DFT results

Calculations on Ag3O4 in P21/c (wavelength: 555, thickness: 200) with r²SCAN yield a plasma energy (minimum over polarisation directions) of 1.57 eV, a ratio of the two largest principal plasma energies (smaller/larger) of 0.91, a R at 555 nm of 39 %, a plasmonic FOM (−Re ε/Im ε) at 555 nm of 0.00, a L* of 69 and an a* of 2.
With HSE06, we obtain for CuLiS4 in Pna21 a Heyd–Scuseria–Ernzerhof (HSE06) energy gap Eg of 0.00 eV.
Calculations on InTlI2 in Amm2 with r²SCAN+rVV10 yield a magnetic moment of 0.0 Bohr magnetons per atom.
With r²SCAN+rVV10, we obtain for LaPbSr2I3 in P4/mmm a formation energy of -1.4 eV/atom.